First-principles data

| compound | space group | method | plasma frequency of the conduction electrons [eV] |
|---|---|---|---|
| Ti2O2N | P-3m1, trigonal | r2SCAN+rVV10, from the optical spectrum | 2.55 |
| Na2SbBr4 | I4/mmm, tetragonal | r2SCAN+rVV10, from the optical spectrum | 3.88 |